DFT results

Formula	System	Method	Remark	Shortest Hf–O bond length [Å]	Hf-O bond length (max) [Å]	Bond length between surface Hf and adsorbate Br [Å]
hydroxyl-covered monoclinic HfO2(-111) with OH densities of 2.3 nm⁻² (terminal) and 2.3 nm⁻² (bridging)	surface Hf atom (bonded to 6 O, and to Br of the adsorbate; 1.8 Å below the adsorbate-free surface's top heavy atom) beside the adsorbed product of the step O-HfBr3* + H2O → O-HfBr2(OH)* + HBr (earlier: HfBr4 binds at O-H and loses Br as HBr), adsorption density 0.76 nm⁻²	r2SCAN+rVV10	the product may have lower forms	2.05	2.27	2.92